Calculated properties

orthorhombic Pb4HfNbTi2O12 (Amm2, no. 38); r2SCAN; ΔE_mix vs. Pmm2 Pb2HfTiO6 and Pmm2 Pb2NbTiO6: 5.260 meV/atom